OFR2 predicts that an Al_Ta center in anti-CdI2-type CTa2 (1-in-18 replacement) has a density of states within about 0.4 eV of the Fermi energy of 0.300 states/eV per atom.